- zinc-blende gallium(III) arsenide, Zr(Ga) defect, defect charge of +1: HSE06 (remark: from a small supercell, whose images affect the defect strongly) distance from Zr to As (the 4 nearest As) 2.59 Å, stretching force constant between Zr and As (the 4 nearest As) 8.4 eV/Å²
- zinc-blende indium(III) arsenide in No. 216, Zr(In) defect, defect charge of +1: HSE06 distance from Zr to As (the 4 nearest As) 2.62 Å, stretching force constant between Zr and As (the 4 nearest As) 6.9 eV/Å²